First-principles data

DFT-r2SCAN predicts that a V_S[0] center (site 2 of 2) in ordered PbS0.5Se0.375Te0.125 (P-1) (32-atom cell, from the pure elements) has an E_f of 2.48 eV.

r2SCAN+D4 predicts that a V_In[0] center in AgCl6Fr2In (Fm-3m) (40-atom cell, from the pure elements) has an E_f of 5.62 eV.